formula	system	method	remark	result
H-covered Si(001)-2×1	reaction SiH4(g) + H* → SiH3* + H2(g) (exchange with a surface group; the molecule's Si atom gives one of its own H atoms to the leaving group, and takes the surface's) at a surface Si atom, 2.36 nm² cell	r2SCAN+rVV10	-	ZPE contribution to the surface reaction barrier E_a, referenced to the adsorbed reactant -0.13 eV; ZPE contribution to the saddle-point energy relative to the separated reactants -0.09 eV; zero-point vibrational contribution to ΔE_ads in the pre-reaction state 0.04 eV; ZPE(separated products) − ZPE(separated reactants) -0.10 eV
amorphous SiO2 with 1.4 free OH groups per square nanometre	ligand transfer O* + NbF5 → O-NbF4* + F*, which hands F to a top Si atom (originally bonded to 4 O), 1.45 nm² cell	r2SCAN+rVV10	one patch of a glass that a learned potential made; the site is in a strained three-membered ring; the surface is metastable, as it has a lower form	zero-point energy contribution to the activation energy from the adsorbed state 0.02 eV; change in zero-point energy from the separated reactants to the transition state 0.08 eV; change in zero-point energy on adsorption, before reaction 0.06 eV; ZPVE correction to ΔE_rxn (product relative to separated reactants) 0.07 eV